First-principles data

Compound; Functional; Remark; n-SBH [eV]; p-SBH [eV]
Pnma Ni2Si(100) on Cmce Ta3I7(001); r2SCAN+rVV10 with HSE06 band edges; this method failed a lab check: a barrier's change between two metals on one substrate; 0.435; 0.808
single-layer phosphorene on an arsenic(0001) electrode; r2SCAN+rVV10 with HSE06 band edges; this method failed a lab check: a barrier's change between two contacts, against spectra; 0.576; 0.941
tetragonal FeNi(100)/tetragonal silver indium selenide (110) stack; r2SCAN+rVV10 with HSE06 band edges; this method failed a lab check: a barrier's change between two metals on one substrate; -0.254; 1.14
hexagonal magnesium(0001)/cubic beryllium carbide (111) stack; r2SCAN+rVV10 with HSE06 band edges; this method failed a lab check: a barrier's change between two metals on one substrate; 1.13; 0.781
cubic Co₂MnSi(211)/orthorhombic InSbS₃(001) stack; r2SCAN+rVV10 with HSE06 band edges; this method failed a lab check: a barrier's change between two metals on one substrate; 1.83; 0.317
hexagonal palladium monotelluride (101̄0)/monoclinic lanthanum disilicate (001) stack; r2SCAN+rVV10 with HSE06 band edges; this method failed a lab check: a barrier's change between two metals on one substrate; 3.76; 3.19
monolayer MoS2 on Rh(110); r2SCAN+rVV10 with HSE06 band edges; this method failed a lab check: a barrier's change between two contacts, against spectra; 0.833; 1.24
Fd-3m ZrMo2(111) on Fddd RuAl2(001); r2SCAN+rVV10 with HSE06 band edges; this method failed a lab check: a barrier's change between two metals on one substrate; 0.783; -0.190
cubic zirconium nitride (100)/tetragonal calcium peroxide (001) stack; r2SCAN+rVV10 with HSE06 band edges; this method failed a lab check: a barrier's change between two metals on one substrate; 4.43; 0.676
rhombohedral antimony(0001)/monoclinic lanthanum tantalate (001) stack; r2SCAN+rVV10 with HSE06 band edges; this method failed a lab check: a barrier's change between two metals on one substrate; 2.14; 2.86
cubic platinum(111)/trigonal GST(0001) stack; r2SCAN+rVV10 with HSE06 band edges; this method failed a lab check: a barrier's change between two metals on one substrate; 0.203; 0.130
Zr₅Si₃/germanium(110) contact; r2SCAN with HSE06 band edges; -; 0.489; 0.164
tetragonal Hf₃Te₂(001)/hexagonal boron nitride (0001) stack; r2SCAN+rVV10 with HSE06 band edges; this method failed a lab check: a barrier's change between two metals on one substrate; 2.83; 2.69
zirconium monogermanide/germanium(110) contact; r2SCAN with HSE06 band edges; -; 0.638; 0.0147
cubic platinum(100)/cubic scandium fluoride (100) stack; r2SCAN+rVV10 with HSE06 band edges; this method failed a lab check: a barrier's change between two metals on one substrate; 2.59; 6.20
Pm-3m HoRh(100) on Fd-3m MgSc2S4(100); r2SCAN+rVV10 with HSE06 band edges; "this method failed a lab check: a barrier's change between two metals on one substrate; 4f levels left out"; 0.563; 2.04